According to r2SCAN, calcium ruthenium trioxide (CaRuO3) in I4/mcm (remark: doubtful: it includes the strain energy of another functional's geometry) has a formation energy of -2.05 eV per atom.
At the PBEsol level, CuHg3 in I4/mmm shows a formation energy of 0.19 eV per atom.
According to SevenNet-l3i5+D3(BJ) (machine-learned potential), lanthanum aluminum oxide (LaAlO3) in P3m1 has a formation energy of -2.85 eV per atom. As measured, La2Al2O6 (R-3c) has a formation enthalpy of -3588 kJ/mol (298 K).
At the LDA level, Cd2HgSe3 in P3m1 shows a formation energy of -0.38 eV per atom.